Computed values

the reaction Co(CO)4* → Co(CO)3* + CO* on Al/Co-terminated CoAl(110) precovered with 17.6 Co per nm², 0.91 nm² cell
functional: harmonic transition-state theory on optB88-vdW//rev-vdW-DF2
remark: the same calculation in rev-vdW-DF2 missed its lab check on clean surfaces' barriers; an adsorbed state may be short-lived; it may split as it lands; may be too fast, as any rise to the separated fragments isn't counted
log10(k<sub>f</sub>/s⁻¹) at 200 °C: 9.5
log10(k<sub>f</sub>/s⁻¹) at 300 °C: 10.1
log10(k<sub>f</sub>/s⁻¹) at 400 °C: 10.5

surface decomposition of CHOH* to COH* + H* on the Al termination of Ni<sub>2</sub>Al<sub>3</sub>(10-11)
functional: harmonic transition-state theory on rev-vdW-DF2
remark: this method missed its lab check on barriers
log10(k<sub>f</sub>/s⁻¹) at 200 °C: -0.9
log10(k<sub>f</sub>/s⁻¹) at 300 °C: 1.6
log10(k<sub>f</sub>/s⁻¹) at 400 °C: 3.5
log10(k<sub>rev</sub>/s⁻¹) at 300 °C, per site at unit coverages: 0.1

NH<sub>2</sub>* → NH* + H* step on an Ir(111) surface pre-dosed with 7.8 NH per nm², 1.03 nm² cell
functional: harmonic transition-state theory on rev-vdW-DF2
remark: this method missed its lab check on clean surfaces' barriers; the layer has a lower arrangement that the search missed; the barrier may be far too high, as the path may not begin at the reactant's lowest pose; the barrier may be too low, as DFT didn't follow the whole path
log10(k<sub>f</sub>/s⁻¹) at 200 °C: -3.3
log10(k<sub>f</sub>/s⁻¹) at 300 °C: -0.6
log10(k<sub>f</sub>/s⁻¹) at 400 °C: 1.3
log10(k<sub>rev</sub>/s⁻¹) at 300 °C, per site at unit coverages: 2.8

reaction CH3* → CH2* + H* on Si-terminated IrSi(011) (axes b < a < c) precovered with 8.9 CH3 per nm², 1.57 nm² cell
functional: harmonic transition-state theory on r2SCAN+rVV10//rev-vdW-DF2
remark: the same calculation in rev-vdW-DF2 missed its lab check on clean surfaces' barriers; the layer has a lower arrangement that the search missed
log10(k<sub>f</sub>/s⁻¹) at 200 °C: 9.3
log10(k<sub>f</sub>/s⁻¹) at 300 °C: 10.0
log10(k<sub>f</sub>/s⁻¹) at 400 °C: 10.4
log10(k<sub>rev</sub>/s⁻¹) at 300 °C, per site at unit coverages: 4.0

CH<sub>3</sub>CNCH<sub>2</sub>* dissociation to CH<sub>3</sub>CN* and CH<sub>2</sub>* on the mixed Ni/Si termination of NiSi(010) (b < a < c setting)
functional: harmonic transition-state theory on r2SCAN+rVV10//rev-vdW-DF2
remark: the same calculation in rev-vdW-DF2 missed its lab check on barriers
log10(k<sub>f</sub>/s⁻¹) at 200 °C: 2.2
log10(k<sub>f</sub>/s⁻¹) at 300 °C: 4.3
log10(k<sub>f</sub>/s⁻¹) at 400 °C: 5.8
log10(k<sub>rev</sub>/s⁻¹) at 300 °C, per site at unit coverages: -2.3

reaction Ti(CH3)2(NH3)Cp2* → Ti(CH3)(NH3)Cp2* + CH3* on N/Ti-terminated TiN(100)
functional: harmonic transition-state theory on rev-vdW-DF2
remark: this method missed its lab check on barriers
log10(k<sub>f</sub>/s⁻¹) at 200 °C: 7.3
log10(k<sub>f</sub>/s⁻¹) at 300 °C: 8.4
log10(k<sub>f</sub>/s⁻¹) at 400 °C: 9.2
log10(k<sub>rev</sub>/s⁻¹) at 300 °C, per site at unit coverages: 5.9

the reaction Rh(acac)(cod)* → Rh(cyclo[CCH2CH2CHCHCH2CH2CH])(acac)* + H* on Rh(211) precovered with 1.1 acac per nm², 1.78 nm² cell, acac: acetylacetonate, cod: 1,5-cyclooctadiene
functional: harmonic transition-state theory on rev-vdW-DF2
remark: this method missed its lab check on clean surfaces' barriers; may be too fast, as any rise to the separated fragments isn't counted
log10(k<sub>f</sub>/s⁻¹) at 200 °C: 11.1
log10(k<sub>f</sub>/s⁻¹) at 300 °C: 11.4
log10(k<sub>f</sub>/s⁻¹) at 400 °C: 11.7
decadic logarithm of the reactive sticking coefficient at 300 °C in the absence of blocking by the layer: 0.0

the reaction H2O* → OH* + H* on Ru(0001) precovered with 1.3 cod per nm², 1.59 nm² cell, cod: 1,5-cyclooctadiene
functional: harmonic transition-state theory on r2SCAN+rVV10//rev-vdW-DF2
remark: the same calculation in rev-vdW-DF2 missed its lab check on clean surfaces' barriers
log10(k<sub>f</sub>/s⁻¹) at 200 °C: 6.8
log10(k<sub>f</sub>/s⁻¹) at 300 °C: 7.8
log10(k<sub>f</sub>/s⁻¹) at 400 °C: 8.5
log10(k<sub>rev</sub>/s⁻¹) at 300 °C, per site at unit coverages: 2.8

surface reaction SiCl<sub>4</sub>* → SiCl<sub>3</sub>* + Cl* on the (110) face of CsCl-type RuSi with mixed Ru–Si termination and 16.5 preadsorbed Ru per nm², 0.97 nm² cell
functional: harmonic transition-state theory on rev-vdW-DF2
remark: this method missed its lab check on clean surfaces' barriers; the program warned about an electronic state; the saddle is mainly another motion than the bond's breaking; may be too fast, as any rise to the separated fragments isn't counted; DFT didn't follow the whole path; further bonds break past the saddle
log10(k<sub>f</sub>/s⁻¹) at 200 °C: 11.6
log10(k<sub>f</sub>/s⁻¹) at 300 °C: 11.8
log10(k<sub>f</sub>/s⁻¹) at 400 °C: 11.8
log10 of the reaction probability per gas-surface collision at 300 °C: 0.0

NiCl<sub>2</sub>_ads + BH<sub>2</sub>_ads → NiCl_ads + BH<sub>2</sub>Cl_ads over Ni(111)
functional: harmonic transition-state theory on rev-vdW-DF2
remark: this method missed its lab check on barriers; only an estimate, as no saddle converged
log10 of the forward rate coefficient in s⁻¹ per surface site at 200 °C, for unit coverages of the reactants: 6.7
log10 of the forward rate coefficient in s⁻¹ per surface site at 300 °C, for unit coverages of the reactants: 7.6
log10 of the forward rate coefficient in s⁻¹ per surface site at 400 °C, for unit coverages of the reactants: 8.3
log10(k<sub>rev</sub>/s⁻¹) at 300 °C, per site at unit coverages: 12.6

the reaction Al(N(CH3)2)(acac)* → Al(acac)* + N(CH3)2* on Al/Cu-terminated θ-CuAl2(101), acac: acetylacetonate
functional: harmonic transition-state theory on optB88-vdW//rev-vdW-DF2
remark: the same calculation in rev-vdW-DF2 missed its lab check on barriers
log10(k<sub>f</sub>/s⁻¹) at 200 °C: 4.2
log10(k<sub>f</sub>/s⁻¹) at 300 °C: 6.1
log10(k<sub>f</sub>/s⁻¹) at 400 °C: 7.4
log10(k<sub>rev</sub>/s⁻¹) at 300 °C, per site at unit coverages: 11.5

W(CH<sub>3</sub>)<sub>6</sub>* dissociation into W(CH<sub>2</sub>)(CH<sub>3</sub>)<sub>5</sub>* and H* on the Si-terminated (112) surface of tetragonal WSi<sub>2</sub> with 6.4 preadsorbed Cl atoms per nm², 1.24 nm² cell
functional: harmonic transition-state theory on optB88-vdW//rev-vdW-DF2
remark: the same calculation in rev-vdW-DF2 missed its lab check on clean surfaces' barriers; the surface itself rearranges; an adsorbed state may be short-lived; only a state on top of the layer, and a chemisorbed one may have been missed; the layer has a lower arrangement that the search missed; the layer rearranges into a higher form than its reference, and a lower one may exist; may include a further rebuilding of the surface; only an estimate, as no saddle converged; may be too fast, as any rise to the separated fragments isn't counted
log10(k<sub>f</sub>/s⁻¹) at 200 °C: 0.8
log10(k<sub>f</sub>/s⁻¹) at 300 °C: 2.6
log10(k<sub>f</sub>/s⁻¹) at 400 °C: 3.8

the reaction HfH(cyclo[CCHCHCHCH])(NH)Cl* → HfH(NH)Cl* + cyclo[CCHCHCHCH]* on Hf/N-terminated HfN(100)
functional: harmonic transition-state theory on optB88-vdW//rev-vdW-DF2
remark: the same calculation in rev-vdW-DF2 missed its lab check on barriers; the saddle has no imaginary mode on a rigid slab; an earlier saddle may be higher
log10(k<sub>f</sub>/s⁻¹) at 200 °C: 1.5
log10(k<sub>f</sub>/s⁻¹) at 300 °C: 3.5
log10(k<sub>f</sub>/s⁻¹) at 400 °C: 4.9
log10(k<sub>rev</sub>/s⁻¹) at 300 °C, per site at unit coverages: 12.0

reaction SiH<sub>4</sub>* → SiH<sub>3</sub>* + H* on Co/Si-terminated CoSi(100) precovered with 1.9 (EtCp) per nm², 1.56 nm² cell
functional: harmonic transition-state theory on optB88-vdW//rev-vdW-DF2
remark: the same calculation in rev-vdW-DF2 missed its lab check on clean surfaces' barriers; it may split as it lands; the saddle has no imaginary mode on a rigid slab; the saddle is mainly another motion than the bond's breaking
log10(k<sub>f</sub>/s⁻¹) at 200 °C: 10.9
log10(k<sub>f</sub>/s⁻¹) at 300 °C: 11.1
log10(k<sub>f</sub>/s⁻¹) at 400 °C: 11.2

Ni(CH<sub>2</sub>CHCH<sub>2</sub>)<sub>2</sub>* ⟶ Ni(CH<sub>2</sub>CHCH<sub>2</sub>)* + CH<sub>2</sub>CHCH<sub>2</sub>* on Al/Ni-terminated NiAl(110) with a CH<sub>3</sub> areal density of 6.4 per nm², 0.94 nm² cell
functional: harmonic transition-state theory on r2SCAN+rVV10//rev-vdW-DF2
remark: the same calculation in rev-vdW-DF2 missed its lab check on clean surfaces' barriers; the barrier may be far too high, as the path may not begin at the reactant's lowest pose; the layer rearranges into a higher form than its reference, and a lower one may exist; may be too fast, as any rise to the separated fragments isn't counted
log10(k<sub>f</sub>/s⁻¹) at 200 °C: 0.0
log10(k<sub>f</sub>/s⁻¹) at 300 °C: 2.1
log10(k<sub>f</sub>/s⁻¹) at 400 °C: 3.5
decadic logarithm of the reactive sticking coefficient at 300 °C in the absence of blocking by the layer: -9.4

HI* + O* → OH* + I* on the mixed silicon–titanium-terminated (0001) surface of Ti<sub>5</sub>Si<sub>3</sub>
functional: harmonic transition-state theory on RPBE//rev-vdW-DF2
remark: the program warned about an electronic state; an adsorbed atom has sunk below the surface; the barrier may be far too high, as the path may not begin at the reactant's lowest pose
log10 of the forward rate coefficient in s⁻¹ per surface site at 200 °C, for unit coverages of the reactants: 10.0
log10 of the forward rate coefficient in s⁻¹ per surface site at 300 °C, for unit coverages of the reactants: 10.6
log10 of the forward rate coefficient in s⁻¹ per surface site at 400 °C, for unit coverages of the reactants: 10.9

reaction Co(iPr-dad)2* → Co(CH3CH(CH3)NCHCNCH(CH3)CH3)(iPr-dad)* + H* on Si-terminated CoSi2(111) precovered with 16.1 Si per nm², 1.49 nm² cell, iPr-dad: 1,4-diisopropyl-1,4-diazabutadiene
functional: harmonic transition-state theory on r2SCAN+rVV10//rev-vdW-DF2
remark: the same calculation in rev-vdW-DF2 missed its lab check on clean surfaces' barriers; the barrier may be too high, as the path starts above the reactants' lowest state; may be too fast, as any rise to the separated fragments isn't counted
log10(k<sub>f</sub>/s⁻¹) at 200 °C: 0.4
log10(k<sub>f</sub>/s⁻¹) at 300 °C: 2.5
log10(k<sub>f</sub>/s⁻¹) at 400 °C: 4.0
log10 of the reaction probability per gas-surface collision at 300 °C: -4.1

reaction MoO2(acac)2* + O* → MoO2(CH3C(O)CHC(CH2)O)(acac)* + OH* on Mo(321) precovered with 7.8 O per nm², 1.67 nm² cell, acac: acetylacetonate
functional: harmonic transition-state theory on RPBE//rev-vdW-DF2
remark: the layer rearranges into a higher form than its reference, and a lower one may exist; no saddle, and the path may rise further; may be too fast, as any rise to the separated fragments isn't counted
log10 of the forward rate coefficient in s⁻¹ per surface site at 200 °C, for unit coverages of the reactants: -10.2
log10 of the forward rate coefficient in s⁻¹ per surface site at 300 °C, for unit coverages of the reactants: -6.7
log10 of the forward rate coefficient in s⁻¹ per surface site at 400 °C, for unit coverages of the reactants: -4.2

elementary step MoO<sub>2</sub>Br<sub>2</sub>* → MoO<sub>2</sub>Br* + Br* on tetragonal MoSi<sub>2</sub>(112) (Si termination) with N(CH<sub>3</sub>)<sub>2</sub> pre-adsorbed at 4.0 per nm², 1.24 nm² cell
functional: harmonic transition-state theory on optB88-vdW//rev-vdW-DF2
remark: the same calculation in rev-vdW-DF2 missed its lab check on clean surfaces' barriers; the surface itself rearranges; the saddle has no imaginary mode on a rigid slab; may be too fast, as any rise to the separated fragments isn't counted
log10(k<sub>f</sub>/s⁻¹) at 200 °C: 10.0
log10(k<sub>f</sub>/s⁻¹) at 300 °C: 10.4
log10(k<sub>f</sub>/s⁻¹) at 400 °C: 10.7

NH<sub>3</sub>* + O* → NH<sub>2</sub>* + OH* step on the (001) facet of the η2 phase of CuAl with Al/Cu termination, Miller indices referred to axes b < c < a
functional: harmonic transition-state theory on optB88-vdW//rev-vdW-DF2
remark: the same calculation in rev-vdW-DF2 missed its lab check on barriers; a lower minimum lies just before the saddle
log10 of the forward rate coefficient in s⁻¹ per surface site at 200 °C, for unit coverages of the reactants: 13.0
log10 of the forward rate coefficient in s⁻¹ per surface site at 300 °C, for unit coverages of the reactants: 13.1
log10 of the forward rate coefficient in s⁻¹ per surface site at 400 °C, for unit coverages of the reactants: 13.1

CH<sub>3</sub>N* → CH<sub>2</sub>N* + H* on the Sc/Si-terminated ScSi(010) surface (lattice constants c < a < b)
functional: harmonic transition-state theory on optB88-vdW//rev-vdW-DF2
remark: the same calculation in rev-vdW-DF2 missed its lab check on barriers
log10(k<sub>f</sub>/s⁻¹) at 200 °C: 7.2
log10(k<sub>f</sub>/s⁻¹) at 300 °C: 8.3
log10(k<sub>f</sub>/s⁻¹) at 400 °C: 9.0
log10(k<sub>rev</sub>/s⁻¹) at 300 °C, per site at unit coverages: 6.0

reaction SiH<sub>2</sub>I<sub>2</sub>* → SiHI<sub>2</sub>* + H* on Ni-terminated δ-Ni<sub>2</sub>Si(100) (axes b < a < c) precovered with 5.7 CO per nm², 1.05 nm² cell
functional: harmonic transition-state theory on rev-vdW-DF2
remark: this method missed its lab check on clean surfaces' barriers; the layer rearranges into a higher form than its reference, and a lower one may exist; it may split as it lands; no saddle was found on the path
log10(k<sub>f</sub>/s⁻¹) at 200 °C: 13.0
log10(k<sub>f</sub>/s⁻¹) at 300 °C: 13.0
log10(k<sub>f</sub>/s⁻¹) at 400 °C: 13.1

decomposition of adsorbed Al(CH<sub>3</sub>)<sub>2</sub>Cl to adsorbed Al(CH<sub>3</sub>)Cl and CH<sub>3</sub> over Al/Ir-terminated IrAl(110) with 15.6 preadsorbed iridium atoms per square nanometer, 1.02 nm² cell
functional: harmonic transition-state theory on rev-vdW-DF2
remark: this method missed its lab check on clean surfaces' barriers; a bond is so stretched that an adsorbate may be little more than its pieces; an adsorbed state may be short-lived; it may split as it lands; may be too fast, as any rise to the separated fragments isn't counted; further bonds break past the saddle
log10(k<sub>f</sub>/s⁻¹) at 200 °C: 11.0
log10(k<sub>f</sub>/s⁻¹) at 300 °C: 11.5
log10(k<sub>f</sub>/s⁻¹) at 400 °C: 11.8

MoI* dissociation to Mo* and I* on the Si-terminated Mo<sub>5</sub>Si<sub>3</sub>(110) surface
functional: harmonic transition-state theory on optB88-vdW//rev-vdW-DF2
remark: the same calculation in rev-vdW-DF2 missed its lab check on barriers
log10(k<sub>f</sub>/s⁻¹) at 200 °C: 0.5
log10(k<sub>f</sub>/s⁻¹) at 300 °C: 2.6
log10(k<sub>f</sub>/s⁻¹) at 400 °C: 4.1
log10(k<sub>rev</sub>/s⁻¹) at 300 °C, per site at unit coverages: 7.5

reaction Ti(CH3)Cl3* → TiCl3* + CH3* on Al-terminated γ-TiAl(110) precovered with 8.8 H per nm², 1.37 nm² cell
functional: harmonic transition-state theory on RPBE//rev-vdW-DF2
remark: may be too fast, as any rise to the separated fragments isn't counted
log10(k<sub>f</sub>/s⁻¹) at 200 °C: 6.0
log10(k<sub>f</sub>/s⁻¹) at 300 °C: 7.4
log10(k<sub>f</sub>/s⁻¹) at 400 °C: 8.3
decadic logarithm of the reactive sticking coefficient at 300 °C in the absence of blocking by the layer: -0.3

the reaction Al(CH3)3* → Al(CH3)2* + CH3* on Al/Sc-terminated Al3Sc(111) precovered with 8.6 CH3 per nm², 1.16 nm² cell
functional: harmonic transition-state theory on optB88-vdW//rev-vdW-DF2
remark: the same calculation in rev-vdW-DF2 missed its lab check on clean surfaces' barriers; the barrier may be too high, as the path starts above the reactants' lowest state
log10(k<sub>f</sub>/s⁻¹) at 200 °C: -11.9
log10(k<sub>f</sub>/s⁻¹) at 300 °C: -8.0
log10(k<sub>f</sub>/s⁻¹) at 400 °C: -5.2
log10(k<sub>rev</sub>/s⁻¹) at 300 °C, per site at unit coverages: 5.0
decadic logarithm of the reactive sticking coefficient at 300 °C in the absence of blocking by the layer: -18.5

the reaction SiIN(CH3)2* → SiN(CH3)2* + I* on Si/Ti-terminated C54-TiSi2(131) (axes a < b < c)
functional: harmonic transition-state theory on optB88-vdW//rev-vdW-DF2
remark: the same calculation in rev-vdW-DF2 missed its lab check on barriers; a bond is so stretched that an adsorbate may be little more than its pieces
log10(k<sub>f</sub>/s⁻¹) at 200 °C: 8.7
log10(k<sub>f</sub>/s⁻¹) at 300 °C: 9.4
log10(k<sub>f</sub>/s⁻¹) at 400 °C: 9.9

surface reaction SiBrN(CH<sub>3</sub>)<sub>2</sub>* → N(CH<sub>3</sub>)<sub>2</sub>* + SiBr* on the Si termination of HfSi(210) indexed with b < c < a
functional: harmonic transition-state theory on RPBE//rev-vdW-DF2
log10(k<sub>f</sub>/s⁻¹) at 200 °C: 5.8
log10(k<sub>f</sub>/s⁻¹) at 300 °C: 7.2
log10(k<sub>f</sub>/s⁻¹) at 400 °C: 8.1
log10(k<sub>rev</sub>/s⁻¹) at 300 °C, per site at unit coverages: 7.5

the reaction Al(C2H5)3* → Al(C2H5)2* + C2H5* on Al-terminated Al3Ta(110) precovered with 7.2 CH3 per nm², 1.4 nm² cell
functional: harmonic transition-state theory on rev-vdW-DF2
remark: this method missed its lab check on clean surfaces' barriers; it may split as it lands; the layer has a lower arrangement that the search missed; only an estimate, as no saddle converged; may be too fast, as any rise to the separated fragments isn't counted
log10(k<sub>f</sub>/s⁻¹) at 200 °C: -7.9
log10(k<sub>f</sub>/s⁻¹) at 300 °C: -4.7
log10(k<sub>f</sub>/s⁻¹) at 400 °C: -2.5

bond scission of adsorbed CCHCH<sub>2</sub>O that gives CH<sub>2</sub>CHC* and O* on platinum (111)
functional: harmonic transition-state theory on optB88-vdW//rev-vdW-DF2
remark: the same calculation in rev-vdW-DF2 missed its lab check on barriers
log10(k<sub>f</sub>/s⁻¹) at 200 °C: 2.1
log10(k<sub>f</sub>/s⁻¹) at 300 °C: 4.1
log10(k<sub>f</sub>/s⁻¹) at 400 °C: 5.5
log10(k<sub>rev</sub>/s⁻¹) at 300 °C, per site at unit coverages: 3.3

the reaction Rh(CH2CHCH2)(CO)2* → Rh(CH2CHCH2)(CO)* + CO* on Al/Rh-terminated RhAl(110) precovered with 7.9 H per nm², 1.01 nm² cell
functional: harmonic transition-state theory on RPBE//rev-vdW-DF2
remark: may be too fast, as any rise to the separated fragments isn't counted
log10(k<sub>f</sub>/s⁻¹) at 200 °C: 9.0
log10(k<sub>f</sub>/s⁻¹) at 300 °C: 9.7
log10(k<sub>f</sub>/s⁻¹) at 400 °C: 10.2
decadic logarithm of the reactive sticking coefficient at 300 °C in the absence of blocking by the layer: -4.1

bond scission of adsorbed CH<sub>3</sub>N(C)CHCH(O)N(CH<sub>2</sub>)CH<sub>3</sub> that gives CH<sub>3</sub>N(C)CHCH(O)N(CH)CH<sub>3</sub>* and H* on cobalt (0001)
functional: harmonic transition-state theory on optB88-vdW//rev-vdW-DF2
remark: the same calculation in rev-vdW-DF2 missed its lab check on barriers
log10(k<sub>f</sub>/s⁻¹) at 200 °C: 6.7
log10(k<sub>f</sub>/s⁻¹) at 300 °C: 7.9
log10(k<sub>f</sub>/s⁻¹) at 400 °C: 8.8
log10(k<sub>rev</sub>/s⁻¹) at 300 °C, per site at unit coverages: 6.1